First-principles data

r2SCAN+rVV10 run on HfSiO4 (amorphous), reaction Si-O + H2 → Si-H + H-O of one molecule with one Si-O bond, attack on Si bonded to 4 O, cleaving one typical 1.62 Å bond to O that bridges 2 Si at 133° (remark: this method missed its lab check on reaction energies; a learned potential made the glass; other bonds change too; the search is unsure in glasses with a metal) finished: ΔE_r with respect to the isolated gas molecule and the empty glass host (exothermic if < 0) = 1.29 eV
r2SCAN on r2SCAN+rVV10 geometries run on substitutional Mg on the Ga site at the 180° domain wall lying in the (10-10) plane of wurtzite GaN, IDB* (zigzag) domain wall, total defect charge q = -1, one per 99 Å² of wall area, no bowing or kinks during wall motion (remark: not checked against measurements) finished: DW migration barrier, defect-free, same wall area = 3.418 eV
HSE06 hybrid DFT run on wurtzite AlN with 8.33% Ga and 8.33% Lu on the cation sublattice, no applied stress, one SQS realization with cell contents Al40Ga4Lu4N48, uniformly poled (one domain) (remark: not checked against measurements) finished: piezoelectric stress coefficient e33 = 1.57 C m⁻², piezoelectric stress coefficient e31 = -0.59 C m⁻², piezoelectric stress coefficient e15 = -0.33 C m⁻², e31,f = -1.14 C m⁻²
ωB97M-V//ωB97X-D3(BJ) run on gas-phase dissociation Ta(O)Me3 → TaMe3 + O (remark: not checked against measurements; a ground state's spin is unsure; spin-contaminated) finished: D_0 = 8.54 eV